DFT results

When Ni2Mn3O8 (C2/m, monoclinic) (at a temperature of 600 K) is calculated with r2SCAN+U, the lattice thermal conductivity within one 100 nm grain (a) is 4.3 W/(m K), the lattice thermal conductivity within one 100 nm grain (b) is 9.6 W/(m K) and the lattice thermal conductivity within one 100 nm grain (c) is 9.1 W/(m K).
We ran r2SCAN on SrF2 (P-62m, hexagonal) (at a temperature of 300 K) and found that its lattice thermal conductivity within one 100 nm grain (a) is 1.6 W/(m K), its lattice thermal conductivity within one 100 nm grain (b) is 1.6 W/(m K) and its lattice thermal conductivity within one 100 nm grain (c) is 2.0 W/(m K).
When Ga3AsSe3 (Cm, monoclinic) (at a temperature of 600 K) is calculated with r2SCAN+rVV10, the lattice thermal conductivity within one 100 nm grain (a) is 2.0 W/(m K), the lattice thermal conductivity within one 100 nm grain (b) is 4.0 W/(m K) and the lattice thermal conductivity within one 100 nm grain (c) is 1.9 W/(m K).
When CaMgP2O7 (P-1) (at 600 K) is calculated with r2SCAN, the lattice thermal conductivity within one 100 nm grain (a) is 1.5 W/(m K), the lattice thermal conductivity within one 100 nm grain (b) is 1.8 W/(m K) and the lattice thermal conductivity within one 100 nm grain (c) is 1.4 W/(m K).
We ran r2SCAN+rVV10 on MgCd2ZnSe4 (I-4, tetragonal) (at a temperature of 300 K) and found that its lattice thermal conductivity within one 100 nm grain (a) is 2.5 W/(m K), its lattice thermal conductivity within one 100 nm grain (b) is 2.5 W/(m K) and its lattice thermal conductivity within one 100 nm grain (c) is 2.2 W/(m K).
When Na6CeO5 (I4mm, tetragonal) (at a temperature of 300 K) is calculated with r2SCAN, the lattice thermal conductivity within one 100 nm grain (a) is 1.9 W/(m K), the lattice thermal conductivity within one 100 nm grain (b) is 1.9 W/(m K) and the lattice thermal conductivity within one 100 nm grain (c) is 2.1 W/(m K).
When Cs2PdCl4 (P4/mmm, tetragonal) (at a temperature of 300 K) is calculated with r2SCAN+rVV10, the lattice thermal conductivity within one 100 nm grain (a) is 0.55 W/(m K), the lattice thermal conductivity within one 100 nm grain (b) is 0.55 W/(m K) and the lattice thermal conductivity within one 100 nm grain (c) is 0.74 W/(m K).
We ran r2SCAN on Zr4O5N2 (I4cm) (at 600 K) and found that its lattice thermal conductivity within one 100 nm grain (a) is 2.9 W/(m K), its lattice thermal conductivity within one 100 nm grain (b) is 2.9 W/(m K) and its lattice thermal conductivity within one 100 nm grain (c) is 3.1 W/(m K).
We ran r2SCAN on Ba3MgTa2O9 (P-3m1) (at 600 K) and found that its lattice thermal conductivity within one 100 nm grain (a) is 2.8 W/(m K), its lattice thermal conductivity within one 100 nm grain (b) is 2.8 W/(m K) and its lattice thermal conductivity within one 100 nm grain (c) is 2.4 W/(m K).
We ran r2SCAN+U on MnSnSb2O8 (Cmmm, orthorhombic) (at a temperature of 600 K) and found that its lattice thermal conductivity within one 100 nm grain (a) is 8.5 W/(m K), its lattice thermal conductivity within one 100 nm grain (b) is 5.3 W/(m K) and its lattice thermal conductivity within one 100 nm grain (c) is 9.5 W/(m K).
We ran r2SCAN on zircon-type ScAsO4 (I41/amd) (at 600 K) and found that its lattice thermal conductivity within one 100 nm grain (a) is 4.0 W/(m K), its lattice thermal conductivity within one 100 nm grain (b) is 4.0 W/(m K) and its lattice thermal conductivity within one 100 nm grain (c) is 4.9 W/(m K).
When 3R-WSe2 (at a temperature of 600 K) is calculated with r2SCAN+rVV10, the lattice thermal conductivity within one 100 nm grain (a) is 15 W/(m K), the lattice thermal conductivity within one 100 nm grain (b) is 15 W/(m K) and the lattice thermal conductivity within one 100 nm grain (c) is 0.52 W/(m K).
When CuZnF6 (R-3, rhombohedral) (at a temperature of 300 K) is calculated with r2SCAN (remark: metallic, and in good metals electrons carry most of the heat; the lattice part leaves out scattering by electrons, so may be too high), the lattice thermal conductivity within one 100 nm grain (a) is 4.0 W/(m K), the lattice thermal conductivity within one 100 nm grain (b) is 4.0 W/(m K) and the lattice thermal conductivity within one 100 nm grain (c) is 5.6 W/(m K).
We ran r2SCAN on Mg2SiSe4 (Pnma, orthorhombic) (at a temperature of 600 K) and found that its lattice thermal conductivity within one 100 nm grain (a) is 0.93 W/(m K), its lattice thermal conductivity within one 100 nm grain (b) is 1.2 W/(m K) and its lattice thermal conductivity within one 100 nm grain (c) is 1.6 W/(m K).
We ran r2SCAN+rVV10 on Ca2SnS4 (Cmmm, orthorhombic) (at a temperature of 300 K) and found that its lattice thermal conductivity within one 100 nm grain (a) is 3.5 W/(m K), its lattice thermal conductivity within one 100 nm grain (b) is 3.0 W/(m K) and its lattice thermal conductivity within one 100 nm grain (c) is 6.2 W/(m K).
We ran r2SCAN+rVV10 on Ba4ZrAs4 (P42/nmc, tetragonal) (at a temperature of 600 K) and found that its lattice thermal conductivity within one 100 nm grain (a) is 0.62 W/(m K), its lattice thermal conductivity within one 100 nm grain (b) is 0.62 W/(m K) and its lattice thermal conductivity within one 100 nm grain (c) is 0.56 W/(m K).
We ran r2SCAN on langasite-type Sr3Al3TaSi2O14 (at a temperature of 600 K) and found that its lattice thermal conductivity within one 100 nm grain (a) is 1.5 W/(m K), its lattice thermal conductivity within one 100 nm grain (b) is 1.5 W/(m K) and its lattice thermal conductivity within one 100 nm grain (c) is 1.9 W/(m K).
When Ca4AsNSe (I4mm, tetragonal) (at a temperature of 300 K) is calculated with r2SCAN, the lattice thermal conductivity within one 100 nm grain (a) is 1.9 W/(m K), the lattice thermal conductivity within one 100 nm grain (b) is 1.9 W/(m K) and the lattice thermal conductivity within one 100 nm grain (c) is 1.2 W/(m K).
We ran r2SCAN+U on Na2CaVO(PO4)2 (Pnma, orthorhombic) (at a temperature of 600 K) and found that its lattice thermal conductivity within one 100 nm grain (a) is 1.5 W/(m K), its lattice thermal conductivity within one 100 nm grain (b) is 1.8 W/(m K) and its lattice thermal conductivity within one 100 nm grain (c) is 1.4 W/(m K).
We ran r2SCAN+U on Sr2MnTaO6 (P21/c, monoclinic) (at a temperature of 600 K) and found that its lattice thermal conductivity within one 100 nm grain (a) is 2.0 W/(m K), its lattice thermal conductivity within one 100 nm grain (b) is 2.0 W/(m K) and its lattice thermal conductivity within one 100 nm grain (c) is 1.9 W/(m K).
We ran r2SCAN on BaSc2S4 (Pnma) (at 600 K) and found that its lattice thermal conductivity within one 100 nm grain (a) is 1.1 W/(m K), its lattice thermal conductivity within one 100 nm grain (b) is 2.3 W/(m K) and its lattice thermal conductivity within one 100 nm grain (c) is 1.0 W/(m K).
We ran r2SCAN on T′-Nd2CuO4 (at a temperature of 300 K) and found that its lattice thermal conductivity within one 100 nm grain (a) is 6.4 W/(m K), its lattice thermal conductivity within one 100 nm grain (b) is 6.4 W/(m K) and its lattice thermal conductivity within one 100 nm grain (c) is 3.2 W/(m K).
We ran r2SCAN on GaNbO4 (P2/c, monoclinic) (at a temperature of 600 K) and found that its lattice thermal conductivity within one 100 nm grain (a) is 3.6 W/(m K), its lattice thermal conductivity within one 100 nm grain (b) is 2.5 W/(m K) and its lattice thermal conductivity within one 100 nm grain (c) is 4.2 W/(m K).
When ZnMnS2 (P3m1, trigonal) (at a temperature of 300 K) is calculated with r2SCAN, the lattice thermal conductivity within one 100 nm grain (a) is 8.1 W/(m K), the lattice thermal conductivity within one 100 nm grain (b) is 8.1 W/(m K) and the lattice thermal conductivity within one 100 nm grain (c) is 7.1 W/(m K).